Calculated properties

Formula, Symmetry, System, Method, Remark, Result, measured
Ag2CuIr3Sc6, Immm, -, PBEsol, -, bulk modulus 136 GPa, -
CaLaP4Ru4, Cmmm, -, PBEsol, doubtful: it relaxed to a cell whose proportions differ from the given one's by over 8%, energy of formation -1.03 eV per atom, -
RbPbIrH6, P3m1, on the lattice of KPbIrH6, r²SCAN, -, lowest optical phonon at the zone centre (negative if imaginary) 55.92 cm⁻¹; mean electronic relative permittivity 5.027; long-wavelength refractive index (mean over directions) 2.242; birefringence (extraordinary less ordinary index) -0.478, -
Al2GeNi2, P-3m1, -, HSE06, -, energy of formation -0.53 eV per atom, -
CuRhScSi, F-43m, constrained to the ScRhCuAl lattice, HSE06, -, calculated band gap 0.00 eV, -
Ba2GaTaO6, Fm-3m, -, PBEsol, -, energy of formation -2.88 eV per atom, -
BeO, P6_3/m, P = 4.5 GPa, PET-OMat-S+D3(BJ) (machine-learned potential), -, mean lattice thermal conductivity at 300 K 102.5 W/(m K); lattice thermal conductivity across the c axis at 300 K 66.52 W/(m K); lattice thermal conductivity along the c axis at 300 K 174.3 W/(m K); mean lattice thermal conductivity at 300 K with a single isotope of each element 102.8 W/(m K), "BeO (P63mc) at ambient pressure: thermal conductivity = 260 W/(m K) (ceramic, 293 K); BeO (bromellite, P63mc) at ambient pressure: thermal conductivity = 370 W/(m K) (in the basal plane); BeO (wurtzite, P63mc) at ambient pressure: thermal conductivity = 260 W/(m K)"
Cl2Cs2K2O, I4/mmm, -, vdW-DF-C09, without LO-TO splitting, top optical phonon 317 cm⁻¹, -
Lu2PdAg, P4/mmm, -, HSE06, -, volume 21.6 Å³ per atom, -
C4SiTiV2, P3m1, uniaxial strain ε = +1.5% along [0001], MS-PBEl, -, "density of states within about 0.2 eV of the Fermi level 0.466 states/eV per atom; energy relative to the unstrained cell 2.028 meV/atom; uniaxial stress, positive in tension 3.625 GPa", -
Ti2Rh2BiAs, P-4m2, -, optB86b-vdW, -, energy of formation -0.64 eV per atom, -
LiTlCl2, Cmcm, -1.5% biaxial strain in the (010) plane, PBEsol, -, "energy relative to the unstrained cell 0.932 meV/atom; mean in-plane stress, positive in tension -0.408 GPa", -
ordered MgAs0.5P3.5, P1, -, BEEF-vdW, -, longitudinal speed of sound in a polycrystal 6.188 km/s; transverse speed of sound in a polycrystal 3.654 km/s; elastic Debye temperature 440.2 K, -
CrN, P-6m2, -, HSE06, -, calculated band gap 0.00 eV, -
CuMgZnZr, F-43m, -, HSE06, -, lowest optical phonon at the zone centre (negative if imaginary) 125.5 cm⁻¹, -
ordered Mo0.5W1.5Ta, Cmm2, -, PET-OMAD-S (machine-learned potential), -, energy of formation -0.02 eV per atom, -